DFT results

Within DFT-r2SCAN, Mo₂YSiC in Cmcm, #63 (remark: metallic, and in good metals electrons carry most of the heat) is found to have a bulk over shear modulus of 2.35, a longitudinal sound speed of 6.47 km/s, a transverse sound speed of 3.37 km/s, a mean sound speed of 3.77 km/s, a Debye temperature of 445 K and a minimum lattice thermal conductivity of 1.2 W/(m K).

Zn₄Ba₃Ge₄ in Immm, #71 was studied in DFT-r2SCAN (remark: metallic, and in good metals electrons carry most of the heat), where its bulk over shear modulus equals 1.42, its longitudinal sound speed equals 4.08 km/s, its transverse sound speed equals 2.46 km/s, its mean sound speed equals 2.72 km/s, its Debye temperature equals 278 K and its minimum lattice thermal conductivity equals 0.59 W/(m K).

Within DFT-r2SCAN, Zr₅Y in P6̄2m, #189 (remark: metallic, and in good metals electrons carry most of the heat) is found to have a bulk over shear modulus of 1.96, a longitudinal sound speed of 4.77 km/s, a transverse sound speed of 2.63 km/s, a mean sound speed of 2.93 km/s, a Debye temperature of 299 K and a minimum lattice thermal conductivity of 0.66 W/(m K).

Within DFT-r2SCAN, Ca2Al3Ge in R-3m (remark: metallic, and in good metals electrons carry most of the heat) is found to have a bulk over shear modulus of 1.35, a longitudinal sound speed of 6.27 km/s, a transverse sound speed of 3.82 km/s, a mean sound speed of 4.22 km/s, a Debye temperature of 458 K and a minimum lattice thermal conductivity of 1.0 W/(m K).

Within r2SCAN+U, SrNiP₂O₈ in C2/m, #12 is found to have a bulk over shear modulus of 1.50, a longitudinal sound speed of 6.40 km/s, a transverse sound speed of 3.81 km/s, a mean sound speed of 4.22 km/s, a Debye temperature of 550 K and a minimum lattice thermal conductivity of 1.5 W/(m K).

Within r2SCAN+rVV10, Ba₃B₂Se₆ in C2/m, #12 is found to have a bulk over shear modulus of 2.81, a longitudinal sound speed of 3.08 km/s, a transverse sound speed of 1.51 km/s, a mean sound speed of 1.70 km/s, a Debye temperature of 163 K and a minimum lattice thermal conductivity of 0.36 W/(m K).

Within DFT-r2SCAN, Cu₄Pt₄Pd in I4/mmm, #139 (remark: metallic, and in good metals electrons carry most of the heat) is found to have a bulk over shear modulus of 3.22, a longitudinal sound speed of 4.41 km/s, a transverse sound speed of 2.07 km/s, a mean sound speed of 2.33 km/s, a Debye temperature of 289 K and a minimum lattice thermal conductivity of 0.83 W/(m K).

SrSn3O4 in P-62c was studied in DFT-r2SCAN, where its bulk over shear modulus equals 1.91, its longitudinal sound speed equals 3.59 km/s, its transverse sound speed equals 1.99 km/s, its mean sound speed equals 2.22 km/s, its Debye temperature equals 251 K and its minimum lattice thermal conductivity equals 0.61 W/(m K).

Within DFT-r2SCAN, GaZnTi₆ in P4/mmm, #123 (remark: metallic, and in good metals electrons carry most of the heat) is found to have a bulk over shear modulus of 1.74, a longitudinal sound speed of 6.01 km/s, a transverse sound speed of 3.43 km/s, a mean sound speed of 3.81 km/s, a Debye temperature of 449 K and a minimum lattice thermal conductivity of 1.1 W/(m K).

CuMgYP₂ in P3m1, #156 was studied in DFT-r2SCAN, where its bulk over shear modulus equals 1.53, its longitudinal sound speed equals 5.84 km/s, its transverse sound speed equals 3.45 km/s, its mean sound speed equals 3.83 km/s, its Debye temperature equals 427 K and its minimum lattice thermal conductivity equals 1.0 W/(m K).

Within DFT-r2SCAN, Zn₄MgS₅ in P3m1, #156 is found to have a bulk over shear modulus of 2.39, a longitudinal sound speed of 5.59 km/s, a transverse sound speed of 2.90 km/s, a mean sound speed of 3.24 km/s, a Debye temperature of 354 K and a minimum lattice thermal conductivity of 0.85 W/(m K).

La₄SrP₅ in Immm, #71 was studied in r2SCAN+rVV10 (remark: metallic, and in good metals electrons carry most of the heat), where its bulk over shear modulus equals 2.06, its longitudinal sound speed equals 4.92 km/s, its transverse sound speed equals 2.67 km/s, its mean sound speed equals 2.98 km/s, its Debye temperature equals 292 K and its minimum lattice thermal conductivity equals 0.62 W/(m K).

RhWNb₄ in P2/m, #10 was studied in DFT-r2SCAN (remark: metallic, and in good metals electrons carry most of the heat), where its bulk over shear modulus equals 3.47, its longitudinal sound speed equals 5.26 km/s, its transverse sound speed equals 2.40 km/s, its mean sound speed equals 2.70 km/s, its Debye temperature equals 314 K and its minimum lattice thermal conductivity equals 0.85 W/(m K).

Within DFT-r2SCAN, ZnRhTb in Pnma, #62 (remark: metallic, and in good metals electrons carry most of the heat) is found to have a bulk over shear modulus of 3.37, a longitudinal sound speed of 3.98 km/s, a transverse sound speed of 1.84 km/s, a mean sound speed of 2.07 km/s, a Debye temperature of 232 K and a minimum lattice thermal conductivity of 0.61 W/(m K).

Ag3ZnIn8 in Pm-3m was studied in DFT-r2SCAN (remark: metallic, and in good metals electrons carry most of the heat), where its bulk over shear modulus equals 3.17, its longitudinal sound speed equals 3.15 km/s, its transverse sound speed equals 1.49 km/s, its mean sound speed equals 1.67 km/s, its Debye temperature equals 173 K and its minimum lattice thermal conductivity equals 0.41 W/(m K).

Within DFT-r2SCAN, Al₂Co in P4/mmm, #123 (remark: metallic, and in good metals electrons carry most of the heat) is found to have a bulk over shear modulus of 1.64, a longitudinal sound speed of 7.56 km/s, a transverse sound speed of 4.38 km/s, a mean sound speed of 4.87 km/s, a Debye temperature of 592 K and a minimum lattice thermal conductivity of 1.5 W/(m K).